amorphous InGaZnO4 quenched at 270 K/ps, O atom (bonded to 3 Ga; 2.98 Å from the defect) at an O vacancy holding one H (charge -1; as H on metal; the missing O was bonded to 1 In, 1 Ga and 2 Zn; nearest metals Ga at 1.9 Å, In at 2.2 Å, Zn at 2.2 Å, Zn at 2.7 Å and Zn at 3.6 Å) / LAK on r2SCAN geometries (remark: such values missed their lab check; a learned potential made the glass; it may ionize in a larger cell; metals trap two of the electrons, and in HSE06 such forms are almost never as stable as charge +1) / quadrupole coupling C_Q of ¹⁷O 4.61 MHz